With r²SCAN, we obtain for ScOF in P21/c a nearest-neighbour Sc–O distance of 1.97 Å and a nearest-neighbour Sc–F distance of 2.16 Å. Calculations on MnAlCrO4 spinel in Imma, orthorhombic with r²SCAN+U yield a nearest-neighbour Al–O distance of 1.91 Å, a nearest-neighbour Cr–O distance of 2.00 Å and a nearest-neighbour Mn–O distance of 2.02 Å. With r²SCAN, we obtain for monoclinic Li5GaS4 in P21/m, monoclinic a nearest-neighbour Ga–S distance of 2.27 Å and a nearest-neighbour Li–S distance of 2.38 Å. With r²SCAN, we obtain for nalipoite (NaLi2PO4) a nearest-neighbour P–O distance of 1.54 Å, a nearest-neighbour Li–O distance of 1.94 Å and a nearest-neighbour Na–O distance of 2.26 Å. With r²SCAN, we obtain for nitratine (NaNO3) in R-3c a nearest-neighbour N–O distance of 1.25 Å and a nearest-neighbour Na–O distance of 2.38 Å. With r²SCAN, we obtain for tetragonal CaFe2P2 in I4/mmm, tetragonal a nearest-neighbour Fe–P distance of 2.26 Å and a nearest-neighbour Ca–P distance of 3.10 Å. With r²SCAN+U, we obtain for LaCrO4 in P21/c a nearest-neighbour Cr–O distance of 1.69 Å and a nearest-neighbour La–O distance of 2.49 Å. Calculations on spinel AgIn5S8 with r²SCAN yield a nearest-neighbour Ag–S distance of 2.50 Å and a nearest-neighbour In–S distance of 2.52 Å. With r²SCAN, we obtain for trigonal CaGeWO6 in P-31c, trigonal a nearest-neighbour Ge–O distance of 1.89 Å, a nearest-neighbour W–O distance of 1.92 Å and a nearest-neighbour Ca–O distance of 2.40 Å. With r²SCAN+rVV10, we obtain for YOCl in R-3m a nearest-neighbour Y–O distance of 2.26 Å and a nearest-neighbour Y–Cl distance of 2.78 Å. With r²SCAN+U, we obtain for pyroxene NaGe2VO6 a nearest-neighbour Ge–O distance of 1.73 Å, a nearest-neighbour V–O distance of 1.94 Å and a nearest-neighbour Na–O distance of 2.40 Å. Calculations on triclinic YbMoO4Cl in P-1, triclinic with r²SCAN yield a nearest-neighbour Mo–O distance of 1.75 Å, a nearest-neighbour Yb–O distance of 2.23 Å and a nearest-neighbour Yb–Cl distance of 2.68 Å.